Simulation summary

When an O atom (bonded to 1 In and 2 Zn at 1.91 to 2.05 Å) in a-InGaZnO4 at a low density of 5.24 g/cm³ (defect-free quenched configuration #1) is calculated with r²SCAN (remark: such values missed their lab check; a learned potential made the glass; the sign means little, as η is near 1), the ¹⁷O quadrupole coupling constant (C_Q) is -4.35 MHz and the electric field gradient asymmetry parameter is 0.96.